Simulation summary

## D024 HfPd3 (P63/mmc), holes
HSE06 + spin-orbit coupling results
peak relaxation-time-normalized power factor at 300 K: 0.068 ×10¹⁰ W/(m K² s)
peak relaxation-time-normalized power factor at 600 K: 0.19 ×10¹⁰ W/(m K² s)
peak relaxation-time-normalized power factor at 900 K: 0.60 ×10¹⁰ W/(m K² s)